DFT results

crystal; symmetry; method; result; observed
La₂TeO₆; P2₁2₁2₁; PBEsol; ρ 6.20 g cm⁻³; -
Na₂BiS₂; P1̄; r²SCAN+rVV10; "ρ 4.21 g cm⁻³; formation energy ΔEcp relative to the most competing phases 89 meV per atom; cohesive energy 3.09 eV/atom"; -
BaLa₅AlSnO₂; P4/mmm; PBEsol; "ρ 6.56 g cm⁻³; formation energy ΔEcp relative to the most competing phases 44 meV per atom; total density of states (TDOS) at EF 0.62 per eV per atom"; -
AuTi₁₅O₃₂; P1̄; r²SCANh; "ρ 4.74 g cm⁻³; formation energy ΔEcp relative to the most competing phases 48 meV per atom"; -
Hf₁₃Mo₃N₁₆; Pm3̄m; r2SCAN; "ρ 12.94 g cm⁻³; formation energy ΔEcp relative to the most competing phases 139 meV per atom; cohesive energy 7.09 eV/atom; total density of states (TDOS) at EF 0.26 per eV per atom"; -
NaYHf₈C₂N₈; P2/m; PBEsol; "ρ 11.59 g cm⁻³; formation energy ΔEcp relative to the most competing phases 5 meV per atom; total density of states (TDOS) at EF 0.20 per eV per atom"; -
CaGe₃; Cmcm; r2SCAN; "ρ 4.88 g cm⁻³; formation energy ΔEcp relative to the most competing phases 180 meV per atom; cohesive energy 3.67 eV/atom; total density of states (TDOS) at EF 0.33 per eV per atom"; -
Na2GaIO6; P21/c; r2SCAN; "ρ 5.30 g cm⁻³; cohesive energy 3.62 eV/atom"; -
WNiPt; Pnma; r2SCAN; "ρ 17.63 g cm⁻³; formation energy ΔEcp relative to the most competing phases 12 meV per atom; cohesive energy 6.31 eV/atom; total density of states (TDOS) at EF 0.59 per eV per atom"; -
BiCu2SbSe4; Pmn21; r²SCAN+D4; "ρ 6.67 g cm⁻³; formation energy ΔEcp relative to the most competing phases 13 meV per atom"; -
Sr₂BN₂Br; R3̄m; r2SCAN; "ρ 3.74 g cm⁻³; formation energy ΔEcp relative to the most competing phases -43 meV per atom; cohesive energy 5.06 eV/atom"; Sr2BN2Br (trigonal): density 3.77 g/cm³ (X-ray density)
Al₃SbTe₆; P3̄1c; r²SCAN+rVV10; "ρ 3.83 g cm⁻³; formation energy ΔEcp relative to the most competing phases 41 meV per atom; cohesive energy 3.29 eV/atom"; -
Sr₂Ca₃V₃O₁₃; P2₁/m; r²SCAN+U; "ρ 3.56 g cm⁻³; formation energy ΔEcp relative to the most competing phases 33 meV per atom"; -
AlHfTaO₆; Pbcn; r2SCAN; "ρ 8.24 g cm⁻³; formation energy ΔEcp relative to the most competing phases 33 meV per atom; cohesive energy 7.26 eV/atom"; -
Cs16Ag7Bi8GaBr48; R-3; HSEsol; ρ 4.96 g cm⁻³; -
GdTa₃O₉; P2₁/m; r2SCAN; "ρ 8.58 g cm⁻³; formation energy ΔEcp relative to the most competing phases -1 meV per atom; cohesive energy 7.41 eV/atom"; -